At the DFT (r2SCAN) level, an O atom (bonded to 2 In and 1 Zn; 3.17 Å from the defect) at interstitial H (charge +1; as a hydroxyl; nearest metals Zn at 2.5 Å, In at 2.6 Å, Ga at 2.9 Å, Zn at 2.9 Å and Zn at 3.1 Å) in melt-quenched amorphous InGaZnO<sub>4</sub> (quench rate 3 K/ps) (remark: such values missed their lab check; a learned potential made the glass; includes a lasting rearrangement of the glass) shows a ¹⁷O quadrupole coupling constant (C_Q) of 4.71 MHz and a quadrupolar asymmetry parameter η<sub>Q</sub> of 0.26.
At the transition-state theory on ωB97M-V//r2SCAN+rVV10 level, the reaction O-H* + Ru(dmbd)(CO)3 → O-Ru(CO)3(dmbd·H)* (Ru(dmbd)(CO)3 = tricarbonyl(2,3-dimethylbutadiene)ruthenium) at a full inhibitor layer of bis(dimethylamino)dimethylsilane (bound by SiMe2(NMe2)2 + H* → SiC4H12N* + C2H7N; 0.7 per nm²) on methylated amorphous SiO2 (a model of SiOCH), with 2.8 Si-CH3 and 1.4 OH per nm² (1.45 nm² cell, gas at 10 Pa) (remark: not checked against measurements; one patch of a glass that a learned potential made; the product can fall back, so it assumes a further step that takes 1 s; the slab may have a lower form; with estimated vibrations) shows a log10 of the net rate per site in s⁻¹ at 150 °C, for this reaction in the absence of competing ones of -38.6, a log10 of the net rate per site in s⁻¹ at 250 °C, for this reaction in the absence of competing ones of -34.2 and a log10 of the net rate per site in s⁻¹ at 350 °C, for this reaction in the absence of competing ones of -31.1.